Task: estimate the r2SCAN+rVV10 result for the reaction O-H* + HfCp(OMe)3 → O-Hf(C5H5)(OMe)2* + MeOH (HfCp(OMe)3 = (cyclopentadienyl)trimethoxohafnium) at a full inhibitor layer of acetic acid (bound by AcOH + OH* → C2H3O2* + H2O; 3.4 per nm²) on a-SiO<sub>2</sub> (4.1 OH/nm²) (lateral cell area: 1.45 nm²) (remark: not checked against measurements; one patch of a glass that a learned potential made; the slab has a lower form).
Answer: apparent activation energy relative to the separated reactants -0.42 eV, activation barrier relative to the adsorbed state 0.45 eV, change in transition-state energy on inhibition, inhibited minus uninhibited, most favourable site on each surface 0.72 eV, reaction energy with the products still adsorbed, referenced to the separated reactants -0.64 eV and overall energy change of reaction from isolated reactants to isolated products -0.27 eV

Task: estimate the rev-vdW-DF2 on r2SCAN+rVV10 geometries result for the reaction Si-CH3 + NH3 → Si-NH2 + CH4 of one molecule with one Si-CH3 bond in hydrogenated amorphous silicon carbonitride (a-SiCN:H, 39 at.% H, Si<sub>36</sub>N<sub>22</sub>C<sub>28</sub>H<sub>54</sub> cell) (at one 1.86 Å Si–C linkage selected for a low-energy saddle point, target Si bonded to 2 N and 2 C, leaving C to 3 H and 1 Si, with Si–C–X angles of 110°, 111° and 112°) (remark: barely checked against measurements; the glass is a bond-switching model; probably about 0.2 eV too low, to judge by coupled cluster on molecules).
Answer: transition state energy E<sub>TS</sub> (referenced to the free gas and pristine glass) 1.65 eV and energy barrier relative to the most stable pre-reaction complex at the bond 1.99 eV

Q: What does r2SCAN+rVV10 give for the reaction Ru(tmm)(CO)3 → Ru(tmm)(CO)2* + CO* (Ru(tmm)(CO)3 = tricarbonyl(trimethylenemethane)ruthenium) at a full inhibitor layer of acetylacetone (enol) (bound by Hacac → C5H7O2* + ½ H2; 2.7 per nm²) on clean Cu(111) (lateral cell area: 1.48 nm²) (remark: not checked against measurements; the inhibitors move aside, over an unknown barrier; the top may be a constrained point on the way into the layer)?
A: The apparent activation energy relative to the separated reactants is 0.27 eV and the change in transition-state energy on inhibition, inhibited minus uninhibited, most favourable site on each surface is 1.03 eV.

Task: estimate the rev-vdW-DF2//r2SCAN+rVV10 result for the reaction HfCp(NMe2)3 → C11H22HfN3* + H* (by C-H scission; HfCp(NMe2)3 = (cyclopentadienyl)tris(dimethylamido)hafnium) at a full inhibitor layer of C6H6 (bound by C6H6 → C6H6*; 2.5 per nm²), less one molecule per cell, on clean Ru(0001) (lateral cell area: 1.57 nm²) (remark: not checked against measurements; an unconfirmed saddle; the inhibitors move aside, over an unknown barrier).
Answer: apparent activation energy relative to the separated reactants -0.57 eV, activation barrier relative to the adsorbed state 0.77 eV and change in transition-state energy on inhibition, inhibited minus uninhibited, most favourable site on each surface 1.77 eV

Q: What does r2SCAN on r2SCAN+rVV10 geometries give for the reaction Si-O + HF → Si-F + H-O of one molecule with one Si-O bond in amorphous phosphosilicate with a 1:8 phosphorus-to-silicon atom ratio (represented by Si<sub>32</sub>P<sub>4</sub>O<sub>74</sub>) (lowest obtained in a survey of bonds of the same type) (remark: barely checked against measurements; the glass is a bond-switching model; probably about 0.2 eV too low, to judge by coupled cluster on molecules; the molecule may have easier ways to react)?
A: The transition state energy E<sub>TS</sub> (referenced to the free gas and pristine glass) is 0.55 eV.

Task: estimate the HSE06-D3(BJ)//r2SCAN+rVV10 result for the reaction Si-H* + Ru(EtCp)2 → Si-Ru(EtCp)* + EtCpH (Ru(EtCp)2 = bis(ethylcyclopentadienyl)ruthenium) at a full inhibitor layer of (dimethylamino)trimethylsilane (bound by SiMe3(NMe2) + H* → SiC3H9* + C2H7N; 3.4 per nm²), less one molecule per cell, on 2×1 reconstruction of Si(100) with one OH and one H coadsorbed on each dimer and OH at the same end of every dimer in a row (lateral cell area: 1.18 nm²) (remark: not checked against measurements).
Answer: apparent activation energy relative to the separated reactants 2.62 eV, activation barrier relative to the adsorbed state 3.63 eV, reaction energy with the products still adsorbed, referenced to the separated reactants 1.48 eV and overall energy change of reaction from isolated reactants to isolated products 1.38 eV

Q: What does optB88-vdW//r2SCAN+rVV10 give for the reaction N-H* + Ru(EtCp)(dmpd) → N-Ru(dmpd)* + EtCpH (Ru(EtCp)(dmpd) = (2,4-dimethylpentadienyl)(ethylcyclopentadienyl)ruthenium) at a full inhibitor layer of acetylacetone (enol) (bound by Hacac + NH2* → C5H7O2* + NH3; 3.4 per nm²), less one molecule per cell, on amorphous Si<sub>3</sub>N<sub>4</sub> with surface densities of 4.3 NH<sub>2</sub> and 4.3 NH per nm² (lateral cell area: 1.16 nm²) (remark: not checked against measurements; a spectator ligand has slipped on or left its metal; its edge-sharing tetrahedra may be unusually reactive; one patch of a glass that a learned potential made; the slab has a lower form)?
A: The apparent activation energy relative to the separated reactants is 2.22 eV, the change in transition-state energy on inhibition, inhibited minus uninhibited, most favourable site on each surface is 1.39 eV and the reaction energy with the products still adsorbed, referenced to the separated reactants is 1.47 eV.

Q: What does PBE0-D3(BJ) on r2SCAN+rVV10 geometries give for the reaction Si-C + NH3 → Si-NH2 + H-C of one molecule with one Si-C bond in hydrogen-free silicon oxycarbide glass with 9 atomic percent carbon (simulated as Si<sub>42</sub>C<sub>10</sub>O<sub>64</sub>) (at one 1.96 Å bond picked for a low product, with the attacked Si bonded to 3 O and 1 C, and the leaving C to 4 Si at angles of 105°, 106° and 127° to the bond) (remark: barely checked against measurements; the glass is a bond-switching model; probably about 0.2 eV too low, to judge by coupled cluster on molecules; the highest of 3 saddles; a higher saddle may lie on the way)?
A: The transition state energy E<sub>TS</sub> (referenced to the free gas and pristine glass) is 1.49 eV.

Task: estimate the ωB97M-V//r2SCAN+rVV10 result for the reaction [C4H9O3P]H* + Hf(NMe2)4 → [C4H9O3P]Hf(NMe2)3* + HNMe2 (Hf(NMe2)4 = tetrakis(dimethylamido)hafnium) at a full inhibitor layer of butylphosphonic acid (bound by BuPO3H2 + OH* → PC4H10O3* + H2O; 4.7 per nm²) on a-Ta<sub>2</sub>O<sub>5</sub> (4.7 OH/nm²) (lateral cell area: 1.27 nm²) (remark: not checked against measurements; an unconfirmed saddle; one patch of a glass that a learned potential made; the slab has a lower form).
Answer: apparent activation energy relative to the separated reactants 0.13 eV and activation barrier relative to the adsorbed state 0.96 eV

Q: What does r2SCAN+rVV10 give for the reaction O-H* + Ru(EtCp)2 → O-Ru(EtCp)* + EtCpH (Ru(EtCp)2 = bis(ethylcyclopentadienyl)ruthenium) at a full inhibitor layer of butylphosphonic acid (bound by BuPO3H2 + OH* → PC4H10O3* + H2O; 3.3 per nm²), less one molecule per cell, on a-HfO<sub>2</sub> (6.7 OH/nm²) (lateral cell area: 1.19 nm²) (remark: not checked against measurements; an unconfirmed saddle; one patch of a glass that a learned potential made)?
A: The apparent activation energy relative to the separated reactants is 0.69 eV, the activation barrier relative to the adsorbed state is 1.99 eV and the change in transition-state energy on inhibition, inhibited minus uninhibited, most favourable site on each surface is 0.02 eV.

Task: estimate the rev-vdW-DF2//r2SCAN+rVV10 result for the reaction MoO2Cl2 → MoOCl2* + O* at a full inhibitor layer of butylphosphonic acid (bound by BuPO3H2 → PC4H10O3* + ½ H2; 5.9 per nm²) on clean Mo(110) (lateral cell area: 1.54 nm²) (remark: not checked against measurements; a structure isn't fully relaxed; from a constrained structure, not a true saddle; its electronic state is in doubt; the inhibitors move aside, over an unknown barrier).
Answer: apparent activation energy relative to the separated reactants 4.82 eV and change in transition-state energy on inhibition, inhibited minus uninhibited, most favourable site on each surface 9.46 eV

Task: estimate the r2SCAN+rVV10 result for the reaction HfCp(NMe2)3 → C11H22HfN3* + H* (by C-H scission; HfCp(NMe2)3 = (cyclopentadienyl)tris(dimethylamido)hafnium) at a full inhibitor layer of N,N-dimethylaniline (bound by PhNMe2 → C8H10N* + ½ H2; 2.0 per nm²) on clean W(110) (lateral cell area: 1.48 nm²) (remark: not checked against measurements).
Answer: apparent activation energy relative to the separated reactants 0.80 eV, activation barrier relative to the adsorbed state 1.73 eV and change in transition-state energy on inhibition, inhibited minus uninhibited, most favourable site on each surface 4.01 eV